Computed values

Task: estimate the vdW-DF3-opt1 result for NiAs-type VS (at 2.5 GPa).
Answer: density of states N(E) averaged over approximately EF ± 0.2 eV 0.732 states/eV per atom and ⟨vF⟩ 3.693 10⁵ m/s

Task: estimate the r²SCAN result for EuSe2 (P4/nmm).
Answer: mean atomic volume 24.5 Å3/atom

Task: estimate the SCAN result for rock salt NbC (Fm-3m) (-1.6% biaxial strain in the (110) plane).
Answer: density of states N(E) averaged over approximately EF ± 0.2 eV 0.344 states/eV per atom and ⟨vF⟩ 8.495 10⁵ m/s

Q: What does PBEsol+D3(BJ) give for Be3HgS4 (P-43m)?
A: The lowest ω_opt(Γ) (< 0 if imaginary) is 85.84 cm^-1.

Task: estimate the B1WC result for Mg2RuH6 (Fm-3m) (-2% uniaxial strain along [111]).
Answer: calculated bandgap energy 4.40 eV

Q: What does r²SCAN give for LaPt2Al2 (P4/nmm)?
A: The density of states N(E) averaged over approximately EF ± 0.2 eV is 0.745 states/eV per atom.

Q: What does r²SCAN give for Sn4Cd3PbSe2Te6 (Pm)?
A: The calculated bandgap energy is 0.00 eV.

Task: estimate the PET-OMat-S+D3(BJ) (machine-learned potential) result for SnSSe (Pccm).
Answer: ΔHf -0.31 eV per atom

Q: What does LDA give for NaCdF3 (R3c) (on the lattice of NaHgF3) (remark: doubtful: it relaxed to a cell whose proportions differ from the given one's by over 8%)?
A: The G_Hill is 19.25 GPa, the Young's modulus E in the Hill approximation is 52.19 GPa, the c11 is 113.5 GPa, the c12 is 60.51 GPa and the c13 is 44.87 GPa.

Task: estimate the PET-OMat-S (machine-learned potential) result for YCu2Sb (P6_3/mmc).
Answer: G_Hill 31.77 GPa, Young's modulus E in the Hill approximation 84.52 GPa, c11 132.5 GPa, c12 92.92 GPa, c13 46.05 GPa and c33 122.6 GPa

Q: What does GGA-PBEsol give for Ni5SnAs2 (Immm)?
A: The ΔHf is -0.29 eV per atom.

Task: estimate the PBEsol+SOC result for Ir12Co2Ni (I4/m) (-0.8% biaxial strain in the (001) plane).
Answer: density of states N(E) averaged over approximately EF ± 0.4 eV 1.117 states/eV per atom, maximum local spin moment 1.077 μ_B and largest single-atom μ_orb (magnitude) 0.042 μ_B

Task: estimate the HSE06+D3 result for COTe (R3m).
Answer: c33 22.39 GPa, c44 1.66 GPa and VRH Poisson's ratio 0.233

Q: What does GGA-PBEsol give for Hg2Zn2S3Te (R3m) (+1% biaxial strain in the (11-20) plane)?
A: The E_strain is 1.150 meV per atom and the average in-plane stress (tensile positive) is 0.903 GPa.

Q: What does PET-OMAD-S (machine-learned potential) give for Ta5Cr2 (R-3m) (+0.75% biaxial strain in the (0001) plane)?
A: The mean atomic volume is 15.9 Å3/atom.

Q: What does TM give for TiNi4Zn2Ge (Immm) (remark: doubtful: it includes the strain energy of another functional's geometry)?
A: The ΔHf is -0.36 eV per atom.

Task: estimate the PET-OMat-S (machine-learned potential) result for Co2RhNi2Al5 (Amm2) (-1% biaxial strain in the (010) plane).
Answer: mean atomic volume 12.1 Å3/atom

Q: What does HSE give for Mn2PtPdNi2 (P4/mmm) (at 4 GPa)?
A: The net spin moment is 1.80 μ_B/atom.

Q: What does GGA-PBEsol give for SrCaPd2Ga4Si2 (C2)?
A: The ΔHf is -0.61 eV per atom.

Task: estimate the HSEsol result for Cs2CrF4 (I4/mmm) (remark: not the ground state).
Answer: effective mass of electrons 0.47 mₑ

Task: estimate the r²SCAN result for K2MnFeC6N6 (Fm-3m).
Answer: mean atomic volume 17.8 Å3/atom

Task: estimate the r²SCAN result for TaNiGe (Pnma).
Answer: calculated bandgap energy 0.00 eV

Q: What does PET-OMAD-S (machine-learned potential) give for Ta5Pt (C2/m)?
A: The ΔHf is -0.24 eV per atom.

Task: estimate the HSE06+D3 result for β-O (remark: doubtful: the pseudopotential, basis or grid may have caused an error).
Answer: mean atomic volume 19.1 Å3/atom